First-principles data

| Crystal | Space group | System | Functional | Result |
|---|---|---|---|---|
| InAlO3 | R32 | +1% biaxial strain in the (10-10) plane | SevenNet-l3i5+D3(BJ) (machine-learned potential) | strain-induced change in total energy 1.992 meV per atom; mean in-plane stress (negative in compression) 2.986 GPa |
| rhombohedral perovskite KNbO₃ | - | +1% uniaxial deformation along [112̄0], cell otherwise fixed | PBE | strain-induced change in total energy 0.627 meV per atom; stress along the uniaxial loading direction (positive for tension) 1.843 GPa |
| AgBr₄Cu₃ | P4̄3m | +1% isotropic strain within the (001) plane | PBE | strain-induced change in total energy 0.400 meV per atom; mean in-plane stress (negative in compression) 0.257 GPa |
| KLaTi2O6 | Amm2 | -2% uniaxial strain along [100] | PBEsol | strain-induced change in total energy 4.129 meV per atom; stress along the uniaxial loading direction (positive for tension) -5.427 GPa |
| LaLuO3 | P21/m | +1.2% biaxial strain in the (100) plane | PET-OMat-S+D3(BJ) (machine-learned potential) | strain-induced change in total energy 2.903 meV per atom; mean in-plane stress (negative in compression) 2.683 GPa |
| high quartz (O₂Si) | - | under +0.75% shear between [11̄00] and [112̄0] | rigid-ion Morse (force field) | strain-induced change in total energy 0.142 meV per atom; shear stress σs 0.439 GPa |
| AuNi₇ | P4/mmm | -3% isotropic strain within the (001) plane | SevenNet-l3i5 (machine-learned potential) | strain-induced change in total energy 13.29 meV per atom; mean in-plane stress (negative in compression) -6.511 GPa |
| Hf₃N₆Nb₂Si | P3̄m1 | uniaxial strain ε = +1.5% along [112̄0] | PET-OMat-S (machine-learned potential) | strain-induced change in total energy 1.305 meV per atom; stress along the uniaxial loading direction (positive for tension) 2.379 GPa |